Relaxed structures from a DFT study of these cases:
- an O vacancy with added NH near the interface of amorphous HfO2 on amorphous Al2O3
- an O vacancy near the interface of amorphous HfO2 on amorphous Al2O3

They can include metastable forms and reference structures, such as a clean host or a free molecule. Learned potentials proposed many of the starting structures, and made any amorphous part.

A periodic cell (Al52HHf40NO157), relaxed in r2SCAN:
251
Lattice="11 0 0 0 11 0 0 0 23.3476" pbc="T T T"
Al 7.805 5.732 0.001
Al 3.336 7.156 0.029
O 0.761 4.51 0.156
Hf 0.07 6.553 0.268
Hf 1.21 9.493 0.33
Hf 4.703 2.275 0.449
O 2.428 0.164 0.538
O 9.669 3.091 0.506
O 3.778 5.444 0.541
O 7.137 7.251 0.646
Hf 8.174 1.847 0.796
Hf 4.516 9.986 0.994
Hf 8.072 8.943 1.056
O 1.764 7.612 1.183
O 10.059 8.231 1.159
O 4.435 7.819 1.35
O 8.605 10.993 1.47
O 7.481 4.975 1.606
O 0.978 1.936 1.67
O 6.33 9.823 1.78
Hf 5.369 5.811 1.865
O 4.411 1.123 2.019
O 5.068 3.741 1.969
O 10.181 5.631 2.022
Hf 0.055 3.761 2.151
O 0.874 9.893 2.34
O 7.052 1.768 2.626
Hf 2.323 0.713 2.749
O 3.431 9.922 2.688
O 1.64 4.423 3.029
Hf 2.884 7.991 3.102
Hf 10.641 8.406 3.162
O 8.447 9.051 3.162
Hf 8.451 5.29 3.345
O 3.902 6.28 3.347
Hf 7.389 10.894 3.346
O 6.599 6.471 3.506
O 9.538 3.49 3.55
Hf 5.271 2.615 3.678
O 1.137 7.223 3.705
O 3.43 1.856 4.108
O 9.425 7.001 4.192
O 1.218 0.861 4.433
O 7.081 4.001 4.357
O 8.926 0.582 4.516
O 4.507 4.238 4.591
Hf 2.593 5.117 4.588
Hf 7.466 7.97 4.75
O 6.314 9.76 4.67
O 3.191 8.456 5.022
O 10.749 9.196 5.011
Hf 8.367 2.537 5.084
O 6.432 1.611 5.223
Hf 10.723 0.155 5.514
O 1.833 3.522 5.561
Hf 5.765 5.572 5.568
O 7.773 6.078 5.739
O 5.721 7.581 5.843
O 4.153 0.285 6.045
Hf 4.633 9.322 6.006
Hf 2.585 1.627 6.071
O 10.087 5.144 6.146
O 1.394 6.1 6.051
Hf 10.565 7.221 6.095
O 10.25 2.113 6.224
O 8.515 8.688 6.249
O 3.852 5.663 6.625
O 1.379 0.054 6.838
O 4.251 2.81 6.836
O 8.114 3.233 6.933
Hf 0.637 4.183 7.058
Hf 5.603 1.304 7.255
O 0.934 8.242 7.349
O 9.863 10.696 7.436
O 6.295 5.032 7.471
Hf 8.43 5.164 7.51
Hf 2.598 7.001 7.642
Hf 7.898 9.918 7.638
O 5.852 10.179 7.629
O 7.666 0.924 7.695
O 1.59 2.482 7.843
O 9.595 6.987 7.857
O 3.707 8.733 7.853
Hf 9.394 1.898 8.161
Hf 4.63 4.197 8.266
O 1.497 5.429 8.441
Hf 0.596 9.985 8.377
O 10.075 3.892 8.463
O 3.837 0.878 8.578
O 5.825 2.671 8.932
O 4.09 5.97 9.271
O 10.956 0.899 9.404
O 8.393 9.277 9.377
Hf 4.3 10.067 9.412
Hf 2.189 1.696 9.618
O 8.373 5.546 9.555
O 3.186 3.566 9.663
O 2.099 10.431 9.71
Hf 9.392 7.428 9.864
O 5.752 8.52 9.915
O 0.01 8.724 9.926
O 8.838 2.34 10.089
O 2.292 7.348 10.094
O 5.889 0.08 10.294
Hf 2.219 5.259 10.311
O 0.753 3.912 10.608
Hf 9.565 4.216 10.637
Hf 4.486 7.309 10.793
Hf 5.537 2.098 10.907
O 10.47 6.187 11.088
Hf 7.144 9.666 11.125
O 3.683 1.427 11.196
O 3.652 9.131 11.214
Hf 10.185 0.947 11.344
O 8.173 7.856 11.423
Hf 1.546 9.007 11.356
O 5.225 3.935 11.486
O 1.27 1.549 11.62
O 8.337 0.213 11.774
H 7.386 4.501 11.881
O 3.33 5.86 12.1
O 5.866 6.573 12.115
O 0.013 10.185 12.08
O 10.148 2.821 12.213
Al 0.863 3.282 12.273
N 8.21 4.93 12.324
Al 2.743 1.245 12.726
O 6.524 1.861 12.7
Al 7.627 6.774 12.723
Al 5.083 5.102 12.753
Al 10.726 6.426 12.848
O 1.16 7.534 12.825
O 6.481 9.398 12.91
O 0.681 4.916 13.141
O 2.161 10.428 13.19
Al 8.094 1.133 13.382
O 2.278 3.004 13.352
Al 2.588 6.668 13.592
O 4.215 0.691 13.672
O 9.866 0.699 13.69
O 9.226 6.907 13.714
O 3.57 8.13 13.942
Al 0.377 10.639 13.873
O 6.27 4.281 13.996
Al 8.031 4.223 14.059
Al 5.662 1.481 14.228
Al 3.635 9.998 14.231
O 8.553 2.613 14.379
O 4.389 5.664 14.386
O 6.762 7.27 14.533
Al 6.81 9.592 14.611
O 7.02 0.384 14.661
Al 1.549 4.119 14.698
O 0.948 1.19 14.841
Al 10.247 2.062 14.908
Al 4.944 7.453 14.905
O 2.002 5.863 15.099
O 10.891 9.585 15.207
O 10.87 3.745 15.323
O 5.16 9.418 15.304
Al 5.204 4.367 15.367
Al 8.408 7.224 15.463
O 8.256 9.112 15.538
O 5.161 2.557 15.605
O 8.422 5.127 15.637
O 3.139 10.79 15.779
Al 2.272 1.339 16.005
O 2.475 3.226 15.984
O 10.062 6.989 16.208
O 9.734 1.153 16.341
Al 9.3 10.356 16.348
Al 10.289 5.137 16.391
Al 0.085 8.4 16.505
O 4.339 7.151 16.556
Al 2.344 6.235 16.842
O 5.817 4.843 16.949
Al 4.355 10.196 17.006
O 1.658 7.88 17.183
Al 5.578 2.231 17.346
Al 7.642 4.861 17.316
O 0.783 5.424 17.336
O 7.435 6.937 17.345
O 7.275 2.846 17.415
Al 8.564 1.65 17.54
O 5.391 0.538 17.63
O 10.336 9.624 17.622
O 8.023 10.972 17.576
O 2.537 1.536 17.724
Al 5.683 7.453 17.68
Al 2.535 3.37 17.799
O 9.553 4.435 17.892
O 5.527 9.157 17.923
O 3.223 5.123 17.958
O 2.965 10.035 18.201
O 4.44 3.093 18.493
Al 4.93 4.912 18.539
Al 6.741 10.299 18.572
Al 2.119 8.635 18.713
O 1.143 3.502 18.945
Al 0.155 5.032 19.017
O 9.185 2.039 19.125
O 7.606 5.128 19.117
O 5.353 6.556 19.144
Al 2.701 0.484 19.238
Al 8.024 6.993 19.223
Al 10.684 10.342 19.208
O 7.611 8.874 19.389
O 0.86 0.601 19.508
O 9.74 6.898 19.495
Al 8.788 3.823 19.552
O 0.686 8.976 19.692
O 1.12 6.231 19.972
O 3.068 7.893 19.961
O 6.718 0.393 20.098
Al 0.974 2.261 20.186
O 2.73 1.96 20.299
O 5.33 4.439 20.323
Al 3.957 3.179 20.426
O 9.46 10.758 20.384
Al 8.273 1.256 20.502
O 10.235 4.231 20.526
Al 0.011 7.541 20.469
O 3.795 10.627 20.531
O 7.802 3.004 20.813
Al 2.699 6.288 20.79
Al 5.776 6.116 20.972
O 7.294 7.036 20.975
O 2.963 4.509 21.14
Al 7.274 8.78 21.119
Al 4.007 8.87 21.142
Al 5.299 0.291 21.26
O 5.069 2.229 21.44
O 5.682 9.376 21.536
Al 6.388 3.493 21.641
O 4.353 6.957 21.723
O 0.475 2.414 21.903
Al 9.56 10.638 22.129
O 0.092 8.084 22.183
O 8.504 1.03 22.299
Al 10.383 3.884 22.334
O 6.458 5.112 22.39
O 1.962 6.35 22.444
O 8.393 9.323 22.413
O 9.469 5.555 22.729
O 3.141 8.964 22.787
Al 2.516 4.561 22.917
O 0.099 10.957 22.88
O 5.179 0.383 23.046
O 2.834 2.795 23.247
Al 1.35 1.552 23.276
O 6.625 2.738 23.303

A periodic cell (Al52HHf40NO157, charge +2), relaxed in r2SCAN:
251
Lattice="11 0 0 0 11 0 0 0 23.3476" pbc="T T T"
Al 3.301 7.153 0.029
O 0.748 4.508 0.151
Hf 0.051 6.547 0.229
Hf 1.188 9.485 0.342
Hf 4.685 2.292 0.449
O 9.666 3.089 0.523
O 3.747 5.447 0.546
O 2.418 0.157 0.553
O 7.108 7.252 0.643
Hf 8.167 1.852 0.828
Hf 4.51 9.985 0.982
O 10.06 8.232 1.142
Hf 8.07 8.931 1.087
O 1.73 7.59 1.19
O 4.41 7.821 1.342
O 8.576 10.981 1.49
O 7.488 4.973 1.59
O 0.965 1.927 1.671
Hf 5.368 5.813 1.832
O 6.309 9.805 1.809
O 4.415 1.148 2.025
O 5.067 3.756 1.958
O 10.209 5.669 2.033
Hf 0.064 3.76 2.134
O 0.903 9.821 2.37
Hf 2.319 0.697 2.737
O 7.083 1.778 2.679
O 3.459 9.93 2.692
O 1.664 4.386 3.007
Hf 2.914 7.993 3.081
Hf 10.703 8.238 3.12
O 8.448 9.014 3.166
Hf 8.44 5.272 3.324
Hf 7.373 10.871 3.341
O 3.943 6.289 3.359
O 9.53 3.486 3.531
O 6.604 6.466 3.495
Hf 5.24 2.621 3.661
O 1.226 7.093 3.713
O 3.416 1.825 4.109
O 9.439 6.952 4.199
O 7.056 3.999 4.335
O 1.19 0.853 4.406
O 8.913 0.54 4.512
O 4.467 4.231 4.583
Hf 2.554 5.165 4.552
Hf 7.472 7.945 4.731
O 6.364 9.762 4.758
O 10.806 9.108 4.95
Hf 8.335 2.511 5.011
O 3.192 8.455 5.007
O 6.387 1.611 5.202
Hf 10.719 0.059 5.436
O 1.817 3.529 5.539
Hf 5.742 5.568 5.518
O 7.765 6.055 5.732
O 5.731 7.571 5.845
Hf 2.547 1.616 6.024
Hf 4.62 9.287 6.016
O 4.098 0.243 6.075
O 1.364 6.091 6.083
Hf 10.527 7.205 6.1
O 10.248 2.061 6.178
O 10.072 5.122 6.189
O 8.591 8.627 6.21
O 3.85 5.66 6.635
O 1.355 0.03 6.808
O 4.184 2.773 6.804
O 8.137 3.216 6.87
Hf 0.649 4.154 7.029
Hf 5.568 1.278 7.181
O 6.289 5.013 7.434
O 0.89 8.231 7.374
O 9.855 10.655 7.378
Hf 8.393 5.133 7.49
Hf 7.876 9.878 7.527
O 7.659 0.874 7.564
Hf 2.55 6.984 7.681
O 5.831 10.147 7.675
O 1.586 2.438 7.86
O 9.552 6.966 7.861
O 3.691 8.713 7.865
Hf 9.389 1.821 8.007
Hf 4.613 4.208 8.185
Hf 0.604 9.989 8.348
O 1.575 5.297 8.422
O 10.094 3.787 8.475
O 3.852 0.859 8.676
O 5.812 2.611 8.76
O 4.1 5.976 9.282
O 8.351 9.277 9.308
O 10.784 0.855 9.411
Hf 4.289 10.005 9.406
Hf 2.226 1.74 9.64
O 8.404 5.519 9.579
O 3.339 3.541 9.71
O 2.074 10.414 9.745
Hf 9.419 7.402 9.834
O 8.415 2.518 9.862
O 2.148 7.311 9.92
O 10.951 8.776 9.946
O 5.802 8.531 10.007
Hf 2.242 5.232 10.32
O 5.873 0.111 10.352
H 8.213 1.802 10.492
Hf 9.695 4.155 10.492
O 0.902 3.707 10.55
Hf 5.474 2.172 10.723
Hf 4.592 7.157 10.849
O 10.656 6.062 10.88
O 5.74 4.12 11.015
Hf 7.201 9.715 10.985
O 3.645 8.964 11.178
O 3.675 1.547 11.265
Hf 1.568 8.819 11.307
Hf 10.364 0.592 11.381
O 8.37 7.984 11.449
O 8.341 0.364 11.6
O 1.273 1.377 11.638
O 10.07 2.626 11.901
O 3.266 5.984 11.992
O 6.141 6.619 12.103
Al 0.816 3.092 12.225
Al 6.602 4.917 12.232
O 0.042 9.943 12.242
N 8.583 4.927 12.441
O 6.537 2.034 12.572
Al 10.852 6.217 12.645
Al 2.778 1.185 12.761
O 1.174 7.394 12.808
Al 7.472 7.498 12.923
O 6.867 9.23 12.967
O 0.621 4.704 13.054
Al 8.163 1.291 13.24
O 9.047 6.268 13.203
O 2.176 10.466 13.28
O 2.189 2.855 13.382
O 4.309 0.636 13.627
O 9.913 0.699 13.628
Al 2.807 6.6 13.636
O 6.548 4.461 13.952
O 3.593 8.195 13.978
Al 0.422 10.605 13.968
Al 5.684 1.583 14.099
Al 8.299 4.324 14.21
O 8.648 2.651 14.331
Al 3.649 10.025 14.279
O 7.064 0.505 14.492
O 4.41 5.855 14.476
Al 1.519 4.056 14.674
O 6.841 7.318 14.684
Al 6.846 9.773 14.665
O 0.883 1.142 14.97
Al 10.259 2.03 14.959
O 1.966 5.805 15.045
Al 4.938 7.53 15.012
Al 5.313 4.545 15.194
O 10.816 3.771 15.323
O 5.221 9.477 15.299
O 10.826 9.597 15.267
O 5.211 2.721 15.424
O 8.216 9.211 15.638
O 8.438 5.143 15.797
O 3.155 10.835 15.794
Al 8.176 7.389 15.945
O 2.41 3.193 15.995
Al 2.238 1.339 16.067
O 9.946 7.051 16.127
O 9.674 1.171 16.371
Al 10.25 5.151 16.436
Al 9.325 10.392 16.427
Al 0.048 8.401 16.538
O 4.311 7.312 16.66
Al 2.296 6.24 16.8
O 5.852 4.877 16.897
Al 4.342 10.301 17.061
Al 5.527 2.336 17.201
O 1.629 7.896 17.16
O 0.724 5.502 17.332
O 7.263 2.837 17.362
Al 7.634 4.654 17.363
O 5.382 0.659 17.491
O 7.337 7.153 17.49
Al 8.53 1.646 17.599
O 8.025 10.971 17.648
O 10.323 9.618 17.681
O 2.544 1.545 17.766
Al 2.56 3.379 17.794
Al 5.583 7.594 17.832
O 9.582 4.383 17.941
O 3.205 5.157 17.895
O 5.487 9.297 18.048
O 2.933 10.068 18.21
O 4.431 3.147 18.428
Al 4.913 4.953 18.482
Al 2.115 8.643 18.7
Al 6.793 10.305 18.688
O 1.17 3.531 18.935
Al 0.173 5.036 19.025
O 7.616 5.133 19.092
O 9.136 2.067 19.166
O 5.314 6.562 19.193
Al 2.683 0.501 19.275
Al 7.992 6.998 19.296
Al 10.691 10.36 19.262
O 0.847 0.636 19.532
O 9.717 6.917 19.495
O 7.595 8.882 19.499
Al 8.821 3.853 19.616
O 0.698 8.991 19.706
O 1.12 6.261 19.949
O 3.077 7.911 19.946
O 6.703 0.443 20.131
Al 0.986 2.303 20.198
O 2.739 1.99 20.308
O 5.358 4.428 20.295
Al 3.973 3.203 20.418
O 9.451 10.783 20.413
O 10.283 4.25 20.545
Al 0.002 7.557 20.459
O 3.783 10.644 20.549
Al 8.269 1.285 20.562
Al 2.69 6.31 20.784
O 7.855 3.06 20.905
Al 5.72 6.095 21.006
O 7.261 6.996 21.024
O 2.978 4.534 21.128
Al 7.237 8.745 21.215
Al 3.978 8.889 21.156
Al 5.282 0.314 21.283
O 5.066 2.246 21.451
O 5.652 9.383 21.583
Al 6.385 3.495 21.67
O 4.32 6.969 21.736
O 0.462 2.41 21.908
O 0.07 8.09 22.171
Al 9.544 10.633 22.158
O 8.485 1.02 22.339
Al 10.37 3.87 22.35
O 6.378 5.106 22.44
O 1.934 6.349 22.431
O 8.387 9.313 22.446
O 9.44 5.541 22.724
O 3.103 8.963 22.792
Al 2.502 4.561 22.906
O 0.085 10.958 22.904
O 5.168 0.4 23.06
O 2.814 2.796 23.238
Al 1.336 1.544 23.278
O 6.62 2.73 23.327
Al 7.777 5.738 23.331

A periodic cell (Al52HHf40NO157, charge +2), relaxed in r2SCAN:
251
Lattice="11 0 0 0 11 0 0 0 23.3476" pbc="T T T"
Al 3.303 7.159 0.045
O 0.75 4.509 0.159
Hf 0.049 6.548 0.255
Hf 1.192 9.494 0.343
Hf 4.69 2.276 0.445
O 2.423 0.161 0.55
O 9.668 3.081 0.527
O 3.753 5.45 0.55
O 7.102 7.25 0.642
Hf 8.171 1.838 0.82
Hf 4.512 9.985 1
Hf 8.062 8.934 1.093
O 1.73 7.602 1.206
O 10.044 8.221 1.156
O 4.414 7.825 1.35
O 8.584 10.974 1.484
O 7.484 4.973 1.604
O 0.975 1.929 1.677
Hf 5.372 5.81 1.839
O 6.313 9.811 1.817
O 4.425 1.122 2.017
O 5.069 3.741 1.952
O 10.193 5.64 2.031
Hf 0.065 3.755 2.142
O 0.875 9.866 2.358
Hf 2.334 0.704 2.741
O 7.084 1.77 2.651
O 3.437 9.919 2.701
O 1.668 4.408 2.996
Hf 2.897 7.987 3.103
Hf 10.668 8.327 3.136
O 8.453 9.029 3.176
Hf 8.453 5.271 3.342
O 3.926 6.28 3.342
Hf 7.375 10.879 3.365
O 9.545 3.479 3.545
O 6.6 6.454 3.505
Hf 5.282 2.61 3.651
O 1.172 7.168 3.743
O 3.461 1.814 4.111
O 9.442 6.974 4.19
O 7.074 3.966 4.347
O 1.238 0.833 4.424
O 8.953 0.533 4.494
Hf 2.608 5.115 4.543
O 4.506 4.224 4.569
Hf 7.486 7.936 4.737
O 6.341 9.728 4.722
Hf 8.38 2.491 5.024
O 3.222 8.423 5.029
O 10.785 9.133 4.995
O 6.441 1.548 5.166
Hf 10.751 0.09 5.467
O 1.864 3.492 5.511
Hf 5.777 5.538 5.54
O 7.802 6.024 5.697
O 5.76 7.539 5.871
Hf 2.607 1.602 6.038
Hf 4.66 9.265 6.02
O 4.149 0.224 6.081
O 10.134 5.131 6.134
O 1.443 6.057 6.062
Hf 10.633 7.194 6.067
O 10.296 2.051 6.169
O 8.554 8.628 6.241
O 3.902 5.61 6.651
O 1.404 0.02 6.821
O 4.276 2.763 6.811
O 8.169 3.188 6.882
Hf 0.703 4.15 7.001
Hf 5.631 1.247 7.175
O 0.979 8.201 7.344
O 6.353 5 7.448
Hf 8.462 5.122 7.442
O 9.896 10.626 7.432
O 7.712 0.84 7.541
Hf 7.92 9.846 7.6
Hf 2.633 6.947 7.675
O 5.882 10.121 7.68
O 1.655 2.456 7.828
O 9.64 6.974 7.861
O 3.739 8.695 7.884
Hf 9.435 1.787 8.044
Hf 4.704 4.163 8.237
Hf 0.669 9.949 8.344
O 10.139 3.799 8.382
O 1.535 5.348 8.433
O 3.901 0.856 8.673
O 5.913 2.56 8.783
O 4.092 5.938 9.252
O -0.001 0.845 9.372
O 8.38 9.207 9.404
Hf 4.295 10.011 9.419
O 8.447 5.483 9.509
Hf 2.19 1.687 9.624
O 3.347 3.5 9.699
O 2.126 10.387 9.725
Hf 9.464 7.382 9.829
O 0.011 8.683 9.919
O 8.876 2.227 9.977
O 2.286 7.329 9.996
O 5.779 8.515 10.057
O 5.91 0.076 10.349
Hf 2.261 5.189 10.296
Hf 9.725 4.034 10.389
O 0.92 3.658 10.5
Hf 5.462 2.093 10.721
Hf 4.424 7.221 10.809
O 5.686 4.069 10.947
O 10.67 6.017 10.89
Hf 7.207 9.709 11.026
O 3.658 1.456 11.244
O 3.622 9.055 11.246
Hf 10.19 0.877 11.292
Hf 1.522 8.931 11.369
H 8.26 5.895 11.453
O 1.241 1.397 11.642
O 8.339 7.824 11.618
O 8.27 0.28 11.753
N 8.37 5.032 11.984
O 3.237 5.946 12.007
O 10.162 2.816 12.081
O 5.944 6.579 12.117
O 10.949 10.111 12.085
Al 0.926 3.118 12.223
Al 6.399 4.87 12.241
O 6.431 2.05 12.614
Al 10.931 6.138 12.62
Al 2.739 1.148 12.74
O 1.119 7.435 12.827
Al 7.143 7.567 12.924
O 0.863 4.74 13.027
O 6.664 9.269 12.982
O 9.137 5.587 13.194
O 2.095 10.41 13.227
Al 8.062 1.299 13.283
O 2.27 2.825 13.396
O 9.825 0.767 13.628
Al 2.76 6.575 13.631
O 4.233 0.593 13.656
Al 0.307 10.661 13.855
O 6.603 4.547 13.958
O 3.527 8.172 14.01
Al 5.581 1.577 14.124
O 8.587 2.724 14.295
Al 8.321 4.4 14.321
Al 3.552 9.992 14.28
O 6.982 0.535 14.544
O 4.402 5.856 14.495
Al 1.548 4.056 14.677
O 6.813 7.313 14.689
Al 6.766 9.808 14.697
O 0.841 1.175 14.905
Al 10.22 2.082 14.903
O 1.964 5.811 15.082
Al 4.86 7.535 15.058
Al 5.337 4.581 15.207
O 10.767 9.645 15.197
O 10.781 3.842 15.267
O 5.154 9.458 15.334
O 5.184 2.782 15.399
O 8.163 9.239 15.627
O 3.048 10.786 15.793
O 8.41 5.212 15.874
O 2.36 3.178 16.013
Al 8.158 7.425 15.961
Al 2.17 1.319 16.058
O 9.94 7.091 16.082
O 9.629 1.222 16.328
Al 9.309 10.43 16.376
Al 10.244 5.183 16.459
Al 0.048 8.456 16.473
O 4.283 7.318 16.711
Al 2.27 6.253 16.824
O 5.843 4.896 16.916
Al 4.309 10.3 17.041
O 1.607 7.922 17.138
Al 5.496 2.365 17.177
O 5.315 0.693 17.358
O 7.237 2.851 17.362
Al 7.616 4.661 17.407
O 0.697 5.533 17.364
O 7.323 7.185 17.508
Al 8.508 1.661 17.591
O 10.33 9.667 17.629
O 8.015 10.981 17.638
O 2.496 1.529 17.759
Al 2.535 3.363 17.805
O 9.567 4.376 17.946
O 3.175 5.156 17.904
Al 5.57 7.621 17.866
O 5.493 9.333 18.06
O 2.93 10.062 18.221
O 4.405 3.151 18.421
Al 4.879 4.964 18.49
Al 2.092 8.644 18.696
Al 6.842 10.269 18.712
O 1.145 3.536 18.941
Al 0.155 5.05 19.052
O 7.615 5.139 19.12
O 9.128 2.063 19.157
O 5.3 6.566 19.208
Al 10.675 10.367 19.24
Al 2.667 0.498 19.276
Al 7.997 6.989 19.314
O 0.834 0.633 19.548
O 9.723 6.887 19.501
O 7.63 8.868 19.518
Al 8.819 3.844 19.627
O 0.663 8.985 19.683
O 1.115 6.261 19.974
O 3.054 7.917 19.951
O 6.694 0.441 20.109
Al 0.974 2.304 20.203
O 2.729 1.997 20.295
O 5.346 4.427 20.293
Al 3.962 3.205 20.426
O 9.437 10.775 20.4
Al 10.995 7.557 20.473
Al 8.261 1.279 20.554
O 10.273 4.242 20.559
O 3.764 10.649 20.556
Al 2.684 6.316 20.804
O 7.839 3.048 20.893
Al 5.714 6.09 21.016
O 7.255 6.99 21.031
O 2.972 4.537 21.139
Al 7.237 8.733 21.233
Al 3.966 8.892 21.157
Al 5.274 0.307 21.274
O 5.058 2.24 21.447
O 5.65 9.38 21.549
Al 6.379 3.489 21.67
O 4.313 6.97 21.738
O 0.466 2.414 21.916
Al 9.546 10.627 22.148
O 0.068 8.093 22.181
O 8.485 1.013 22.326
Al 10.375 3.873 22.365
O 6.381 5.099 22.44
O 1.933 6.354 22.451
O 8.386 9.311 22.451
O 9.441 5.543 22.733
O 3.106 8.964 22.798
Al 2.505 4.564 22.921
O 0.087 10.957 22.892
O 5.173 0.383 23.052
O 2.821 2.797 23.241
Al 1.342 1.548 23.283
O 6.622 2.72 23.319
Al 7.778 5.73 23.345
